P in bcc Mo (at the Σ7 (321)[-111] STGB), substituting for Mo, 2.69 solute atoms per nm² | LAK + Landauer transport (remark: the same calculation in r2SCAN missed its lab check on pure metals' clean boundaries; the solute changed the boundary's structure; may not be converged) | solute-induced increase in specific grain boundary resistance 0.334 fΩ m² | area-specific resistance 1.14 fΩ m² | ⟨R⟩, average electron reflection probability 56.5 % | Landauer G/A 0.4979 ×10¹⁵ S/m²
P at the [0001]-tilt Σ7 (21-30) symmetric grain boundary in hcp Ru, substituting for Ru, 1.64 solute atoms per nm² | LAK + Landauer transport (remark: the same calculation in r2SCAN missed its lab check on pure metals' clean boundaries; the solute changed the boundary's structure; may not be converged) | solute-induced increase in specific grain boundary resistance 0.121 fΩ m² | area-specific resistance 0.699 fΩ m² | ⟨R⟩, average electron reflection probability 50.7 % | Landauer G/A 0.7250 ×10¹⁵ S/m²
silicon-containing Σ = 3 (112)[1-10] symmetrical tilt boundary in face-centred cubic Cu, substituting for Cu, 6.39 solute atoms per nm² | PBEsol + Landauer transport (remark: the same calculation in r2SCAN missed its lab check on pure metals' clean boundaries; may not be converged) | solute-induced increase in specific grain boundary resistance 0.291 fΩ m² | area-specific resistance 0.395 fΩ m² | ⟨R⟩, average electron reflection probability 30.8 % | Landauer G/A 0.7809 ×10¹⁵ S/m²
substitutional S on the Al site at the Σ7(321)[-111] symmetric tilt grain boundary in CsCl-type NiAl, 1.09 solute atoms per nm² | r2SCAN + Landauer transport (remark: this method missed its lab check on pure metals' clean boundaries; may not be converged) | solute-induced increase in specific grain boundary resistance -0.022 fΩ m² | area-specific resistance 0.717 fΩ m² | ⟨R⟩, average electron reflection probability 42.8 % | Landauer G/A 0.5967 ×10¹⁵ S/m²